Computed values

With DFT-r2SCAN, we obtain for a (001) slab of orthorhombic PdZrSb (Pnma) (15.8 Å thick) a work function φ of 3.7 eV.
Calculations on Au on the Co site (AuCo) in cubic AlCoMn₂ (F4̄3m) (12.5% Au substitution) with PBEsol+DMFT yield a largest long-lived d-shell local moment in the paramagnetic state of 3.308 μB and a maximum equal-time d-shell moment of 3.523 μB.
With DFT-r2SCAN, we obtain for BaGa4O7 (P63/m) a conduction-band effective mass of 0.31 m₀.
With r²SCAN+rVV10, we obtain for a (010) slab of orthorhombic NiMgSi (Pnma) (9.9 Å thick) a N(E) within ~0.2 eV of EF of 0.403 states/eV per atom.
Calculations on a (111) slab of cubic Ga₂Mg₆N (Fm3̄m) (5.0 Å thick) with DFT-r2SCAN yield an average nearest-neighbor distance of 2.324 angstrom, a height difference between the highest and lowest nuclei in the film of 2.658 angstrom and a smallest interatomic separation of 2.121 angstrom.
Calculations on monoclinic Hg₃Pb₃SeS₅ (Cm) with PET-OMAD-S (machine-learned potential) yield an E_form of -0.3 eV per atom.
With DFT-PBEsol, we obtain for a (101̄1) slab of trigonal Zn₂MgN₂ (P3̄m1) (12.8 Å thick) a calculated Eg^dir of 0.337 eV.
With SG4, we obtain for rhombohedral BiKSSe (R3m) a calculated maximum bandgap in the neighbourhood of the Fermi energy of 1.234 eV and a calculated gap between the highest occupied and lowest unoccupied levels of 1.234 eV.
Calculations on cubic Zn₄Ag₃CuHf₄Mg₄ (P4̄3m) with DFT-r2SCAN yield a mixing energy relative to MgHfCuZn and MgHfAgZn in the F4̄3m structure of -0.818 meV per atom.
Calculations on tetragonal Sc₄YMg (P4/mmm) with DFT-PBEsol yield a N(E) within ~0.4 eV of EF of 1.546 states/eV per atom.
Calculations on monoclinic ordered Zn₀.₅Cd₀.₅O₂ (P2₁/c) with DFT-r2SCAN (remark: doubtful: it includes the strain energy of another functional's geometry) yield a mixing energy relative to ZnO₂ and CdO₂ in the Pa3̄ structure of 24.41 meV per atom.
Calculations on a two-dimensional crystal of monoclinic VTaSnS₆ (Cm) (1L) with rev-vdW-DF2 yield an E_form of -0.8 eV per atom.
With DFT-PBEsol, we obtain for rhombohedral Ga₃AlAuCu₃Zr₄ (R3m) an E_form of -0.4 eV per atom.
With DFT (LDA), we obtain for Ta substituting for Nb in NbMoRuC (P-6m2) (1 in 8) (remark: doubtful: it includes the strain energy of another functional's geometry) a substitutional energy of -0.2 eV.
With DFT-HSE06, we obtain for a (010) slab of orthorhombic ordered K₀.₆Na₀.₄I (Immm) (3.4 Å thick) a calculated Eg of 4.7 eV.
Calculations on rhombohedral CuLuO₂ (R3̄m) with DFT-r2SCAN yield an a of 3.427 angstrom and a c-axis lattice parameter of 17.07 angstrom.